Calculated properties

Formula & Space group & System & Theory & Remark & Result \\
\hline
BeCN2 & I-4m2 & Sc on Be's site & r2SCAN with HSE06 band edges & - & emission linewidth at 300 K for hole capture by the 0 charge state 0.74 eV \\
Sn$_2$P$_2$Se$_6$ & #14 & Se vacancy, 4e site (0.1, 0.19, 0.94) & r2SCAN+rVV10 with HSE06 band edges & - & emission linewidth at 300 K for hole capture by the -2 charge state 0.35 eV \\
BaLa$_2$ZnO$_5$ & #140 & substitutional Eu impurity at the La site & r2SCAN with HSE06 band edges & - & emission linewidth at 300 K for hole capture by the -1 charge state 0.53 eV \\
MgAl$_2$O$_4$ spinel & - & substitutional Li impurity at the Mg site & DD-RSH-CAM & further charges may be stable & full width at half maximum of the emission band at 300 K for electron capture at charge 0 0.94 eV \\